Calculations on an O atom (bonded to 2 Ga and 1 Zn; 3.84 Å from the defect) at an O vacancy holding two H (charge +2; as one H on metal and a hydroxyl; the missing O was bonded to 2 Ga and 1 Zn; nearest metals Ga at 1.8 Å, Ga at 1.9 Å, Zn at 2.5 Å, Zn at 3.9 Å and Ga at 3.9 Å) in amorphous InGaZnO4 with LAK on r2SCAN geometries (remark: such values missed their lab check; a learned potential made the glass) yield a ¹⁷O quadrupolar coupling constant C_Q of 4.21 MHz.
With transition-state theory on r2SCAN+rVV10 (no better than guessing on published processes), we obtain for the initial uptake of (2,4-dimethylpentadienyl)(ethylcyclopentadienyl)ruthenium after the inhibitor acetylacetone (enol) (100 Pa; a full layer wherever it stays) on bare TiN(100) versus amorphous SiO2 with 4.1 OH per nm² (gas-phase precursor at a pressure of 10 Pa) (remark: this method missed its lab check on sticking probabilities; first steps on ideal surfaces, not a film's selectivity; one patch of a glass that a learned potential made; the slab has a lower form; this approach missed its lab check on selectivity; uptake on SiO2 is rough; uptake on TiN(100) is rough) a log₁₀ of the uptake selectivity ratio, TiN(100) over SiO2, at 250 °C of -44.0 and a log₁₀ of the uptake selectivity ratio, TiN(100) over SiO2, at 350 °C of -37.9.
With DFT-PBEsol, we obtain for a rutile (100) TiO2/SiO2 SL (2 and 1 cation planes in turn, stress-free, space group Pnnm) (remark: not checked against measurements) a lowest optical phonon frequency at q = 0 (36-atom cell, no non-analytic correction) of 96 cm^-1 and a highest optic-mode wavenumber at the Brillouin-zone centre (cell of 36 atoms, LO–TO splitting omitted) of 885 cm^-1.
With HSE06 on r2SCAN geometries, we obtain for a single Cd impurity in carbon-doped silicon oxide (SiCOH) with 25% CH2 bridging (average of the lowest-energy sites of the cells) (remark: not checked against measurements; the glass is a bond-switching model) a charge-state transition level (+2/+1) referenced to the VBM of 1.51 eV and a charge-state transition level (+1/0) referenced to the VBM of 1.83 eV.
Calculations on Al interstitial in a-Ta3N5 (q = +3, midgap Fermi level, mean over the most stable site in each supercell) with r2SCAN+rVV10 on r2SCAN geometries (remark: not checked against measurements; a learned potential made the glass) yield an incorporation energy with respect to bulk Al of -4.08 eV and an insertion energy relative to an isolated Al atom of -7.82 eV.
With r2SCAN + a Boltzmann size-effect model, we obtain for B19 AuCd (monocrystalline with (011) top facet, current flow in the plane of that facet and normal to [100], zero surface specularity) (remark: not checked against measurements; its bulk resistivity comes from a calculation that missed its lab check) a square-wire resistivity at 295 K and 5 nm linewidth of 25.2 μΩ·cm, a square-wire resistivity at 295 K and 10 nm linewidth of 16.8 μΩ·cm and a square-wire resistivity at 295 K and 20 nm linewidth of 12.4 μΩ·cm.
With ωB97M-V//ωB97X-D3(BJ), we obtain for the product complex of the gas-phase ligand exchange Ru(C2H5)Cp(CO)2 + AlH3 → RuHCp(CO)2 + AlH2(C2H5) (singlet) (remark: not checked against measurements) a ΔH_298 with respect to the isolated reactants of -121.8 kJ/mol.
Calculations on the gas-phase reaction TiH(NMe2)3 → TiH(NMe2)2 + NMe2 with a collision-limit estimate on r2SCAN-D4//PBE0-D3(BJ) (remark: not checked against measurements) yield an upper limit of log10 k∞ (k∞ in s⁻¹) at 200 °C of -16.8, an upper limit of log10 k∞ (k∞ in s⁻¹) at 300 °C of -10.4 and an upper limit of log10 k∞ (k∞ in s⁻¹) at 400 °C of -5.9.
With HSE06-D3(BJ)//r2SCAN+rVV10, we obtain for the etch step (*Ge)2(*GeH)GeH + CF2(g) → (*Ge)(*GeH)GeH-CF2-*Ge (CF2 inserting into the Ge-Ge back bond) on Ge(100)-(2×1), with one H on each dimer atom (1.28 nm² cell) (remark: its k-points omit Γ, so the gap may be too wide) a computed pre-reaction bandgap of the thin slab with surface states of 1.75 eV, an energy of the highest occupied state of the initial slab, referenced to vacuum of -5.11 eV, a vacuum-referenced lowest unoccupied eigenvalue of the slab prior to the step of -3.36 eV, a computed thin-slab energy gap at the reaction saddle point, taking surface states into account of 1.54 eV and a computed post-reaction thin-slab bandgap (products adsorbed, surface states included) of 1.79 eV.
Calculations on CHCC adsorbed on the Ru (10-15) facet with rev-vdW-DF2 (remark: this method missed its lab check) yield a reaction energy of formation from gaseous CH4 and gaseous H2 of 2.91 eV.
With PBEsol (partly with r2SCAN force constants) + T-matrix and Boltzmann transport, we obtain for a Be-for-C substitution (BeC) in 3C-SiC (neutral defect with 2 unpaired electrons, concentration 1 × 10²⁰ cm⁻³) (remark: the same calculation in r2SCAN missed its lab check; leaves out scattering by the defect's spin or reorientation; may not be converged in the phonon mesh; from a small supercell, whose images affect the defect strongly) a reduction in lattice thermal conductivity at room temperature of 71 % and an excess thermal resistivity at room temperature of 5.1 m K/kW.
With ωB97M-V//ωB97X-D3(BJ), we obtain for F atom loss from gaseous SiOFBr to form SiOBr (remark: not checked against measurements) a ΔE_diss(0 K) of 6.05 eV.